Computed values

r2SCAN ΔSCF on r2SCAN+rVV10 geometries run on Rh(111) (clean surface), surface Rh atom (bonded to 9 Rh, and to C of the adsorbate; 0.1 Å above the adsorbate-free surface's top heavy atom) beside the adsorbed product of the step RuCp2 → Ru(C5H5)* + C5H5*, surface concentration Γ = 1.01 nm⁻² (remark: its lab check passed, but had no case like this; the product may have lower forms) finished: core-level Rh 3d5/2 binding energy (from the Fermi level, calibrated to one measured line) = 307.02 eV, core-level Rh 3d5/2 binding-energy shift (relative to the substrate's own line) = -0.20 eV, initial-state part of the Rh 3d5/2 shift (relative to the substrate's own line) = -0.39 eV, final-state (screening) part of the Rh 3d5/2 shift (relative to the substrate's own line) = 0.19 eV